Simulation summary

[r2SCAN on r2SCAN+rVV10 geometries] clean C54-TiSi2(001), surface Ti atom (bonded to 2 H and 8 Si, and to C of the adsorbate; level with the adsorbate-free surface's top heavy atom) beside intact adsorbed Pt(MeCp)Me3, coverage 0.64 per nm² (remark: the thin slab distorts; the surface is metastable, as it has a lower form; partly dissociated, with a bond stretched by over 18%; at best metastable, as a reacted form is lower): ground-state partial charge on Ti from Bader analysis = 1.34 e, Q_Bader of Ti (final state, incl. core-hole charge) = 0.93 e
[PBEsol on rescaled r2SCAN geometries] cubic CoSi2 in Fm-3m, cubic, suspended (111)-oriented film, 0.51 nm in thickness,, 5 atomic layers, both faces Si-terminated and cut 1.53 Å above the next Si layer (remark: not checked against measurements): E − E_bulk per atom (0 K, μ of excess atoms set to that of diamond-cubic Si) = 0.567 eV atom⁻¹, surface energy per nominal area at 0 K (excess atoms referenced to diamond-cubic Si) = 1.86 J m⁻²
[DFT-LDA] anatase-type TiO2–SnO2 superlattice with (001) stacking, 1 and 1 cation planes in turn, stress-free, space group I-4m2, the ideal anatase cell's axes a ≤ b (remark: the same calculation in r2SCAN+rVV10 missed its lab check): soft-mode frequency (E ∥ a) = 122 1/cm, wavenumber of the soft transverse optical phonon polarised along b = 122 1/cm, soft-mode frequency ω_s in the c direction = 326 1/cm, fraction of the a-axis ionic permittivity due to the soft mode = 0.28, soft-mode dielectric strength normalised to the sum over all polar phonons (E ∥ b) = 0.28, proportion of the ionic dielectric response along c arising from the soft phonon = 0.26
[transition-state theory on r2SCAN+rVV10] a-SiO2 with an OH site density of 4.1 sites/nm², MoF6 adsorbed on a full inhibitor layer of ethanol (bound by EtOH + OH* → C2H5O* + H2O; 3.4 per nm²), 1.45 nm² cell, gas at 10 Pa (remark: not checked against measurements; one patch of a glass that a learned potential made; the slab has a lower form; with estimated vibrations): log10 θ_eq of the intact molecule at 400 °C, neglecting reactions = -9.1